Computed values

| Crystal | Symmetry | Functional | Density of states within about 0.2 eV of the Fermi level [states/eV per atom] | Shear modulus (Hill average) [GPa] | Young's modulus (Hill average) [GPa] | Elastic constant C11 [GPa] | Elastic constant C12 [GPa] | Elastic constant C13 [GPa] |
|---|---|---|---|---|---|---|---|---|
| tetragonal YIrGa5 | P4/mmm | HSE06 | 0.282 | 53.94 | 136.7 | 194.5 | 33.69 | 61.96 |